Computed values

diffusion of the pair of substitutional S and a vacancy on Si sites along the Σ3 (111)[1-10] symmetric tilt grain boundary in fluorite NiSi2 | RPBE (remark: not checked against measurements) | segregation energy relative to the same defect in bulk NiSi2 (negative = favourable): -0.30 eV
diffusion of the interstitial O along the coincidence interface of Si-terminated NiSi2(111) with Ta-terminated WC-type TaN(0001), near-coincidence 7:12 cell, rotated through 10.9°, TaN layer under -1% and -1% in-plane strain | PBEsol (remark: the same calculation in r2SCAN missed its lab check; an idealized interface) | segregation energy relative to the same defect in bulk NiSi2 (negative = favourable): -2.02 eV